Compound & Case & Functional & Remark & Oxygen K-edge absorption threshold shift ΔE relative to the same atom in the absence of the defect [eV] & O K-edge NEXAFS centroid shift referenced to the same atom without the defect [eV] \\
\hline
amorphous InGaZnO4 & O atom (of a hydroxyl; neighbours In at 2.18 Å (which has 5 O), In at 2.23 Å (6 O), In at 2.52 Å (6 O); H at 0.970 Å; 0.97 Å from the defect) at interstitial H (charge +1; as a hydroxyl; nearest metals In at 2.6 Å, In at 2.6 Å, In at 2.8 Å, Ga at 3.3 Å and In at 3.3 Å) & r2SCAN with half a core hole & such values missed their lab check; a learned potential made the glass & 2.64 & 1.47 \\